We ran OFR2 on LaFeCoB₂ in No. 119 (remark: doubtful: it includes the strain energy of another functional's geometry) and found that its formation energy from the elements is -0.47 eV/atom.